ZrNi$_{2}$Si$_{2}$ (I4/mmm, tetragonal) by r2SCAN + Boltzmann transport (remark: this method missed its lab check) => phonon-limited resistivity at 373 K (along a) 20.6 μΩ cm, phonon-limited resistivity at 373 K (along c) 11.2 μΩ cm, phonon-limited resistivity at 373 K (averaged over directions) 16.1 μΩ cm
NiSi(010) (clean surface, Pnma indexing, b = shortest axis), surface Si atom (bonded to 4 Ni and Si, and to N of the adsorbate; level with the adsorbate-free surface's top heavy atom) beside intact adsorbed trisilylamine, adsorbate coverage of 0.89 per nm² by r2SCAN ΔSCF on r2SCAN+rVV10 geometries (remark: its lab check passed, but had no case like this; the thin slab distorts; the surface is metastable, as it has a lower form; partly dissociated, with a bond stretched by over 18%; at best metastable, as a reacted form is lower) => core-level Si 2p3/2 binding energy (from the Fermi level, calibrated to one measured line) 100.17 eV, core-level Si 2p3/2 binding-energy shift (relative to the substrate's own line) 0.61 eV, initial-state part of the Si 2p3/2 shift (relative to the substrate's own line) 0.54 eV, final-state (screening) part of the Si 2p3/2 shift (relative to the substrate's own line) 0.07 eV